Simulation summary

Task: estimate the PBE+D3(BJ) result for Sn4S5Se3 (space group Cm, #8) (2 GPa).
Answer: volume per atom 22.5 Å³ per atom

Q: What does SevenNet-l3i5 (machine-learned potential) give for Na2AgSbBr6 (space group Fm-3m)?
A: The lowest zone-centre optic mode frequency (negative when imaginary) is -81.53 cm⁻¹.

Q: What does revTPSS give for cubic PbZrO3 (space group Pm-3m)?
A: The calculated minimum direct energy gap is 2.394 eV.

Q: What does LDA give for In2AlN3 (space group P-3m1, #164)?
A: The calculated minimum direct energy gap is 0.970 eV.

Q: What does PBE give for Ta2ZnSi (space group Pmmm, #47) (remark: doubtful)?
A: The mean Fermi speed is 5.653 10⁵ m/s.

Task: estimate the PBE+rVV10L result for HfTiMo2C4 (space group C2/m) (-3% uniaxial strain along [010], other dimensions held).
Answer: electronic DOS in a window of about ±0.2 eV centered on the Fermi energy 0.276 states/eV per atom

Task: estimate the MACE-MPA-0 (machine-learned potential) result for SnGe2Se3 (space group P-3m1, #164) (ε_biax = +0.5% in the (0001) plane).
Answer: strain energy Es 0.239 meV atom⁻¹ and ⟨σ∥⟩ (tension positive) 0.316 GPa

Task: estimate the r2SCAN result for CdZnSe2 (space group P-4m2, #115) (ε_biax = +1% in the (001) plane).
Answer: hole effective mass (harmonic mean over directions) 0.259 m_0, strain energy Es 0.575 meV atom⁻¹ and ⟨σ∥⟩ (tension positive) 0.538 GPa

Task: estimate the PET-OMat-S (machine-learned potential) result for Mg3Zn3As4 (space group P-42m, #111).
Answer: E_form -0.20 eV atom⁻¹

Q: What does PBE give for rutile (TiO2) (ε_biax = +1.5% in the (001) plane)?
A: The strain energy Es is 4.408 meV atom⁻¹ and the ⟨σ∥⟩ (tension positive) is 4.710 GPa.

Q: What does MACE-MPA-0 (machine-learned potential) give for CrTiHfN3 (space group P3m1, #156)?
A: The lowest zone-centre optic mode frequency (negative when imaginary) is 96.16 cm⁻¹.

Task: estimate the MACE-MPA-0 (machine-learned potential) result for PbB2SnO6 (space group R-3, #148).
Answer: K0 109 GPa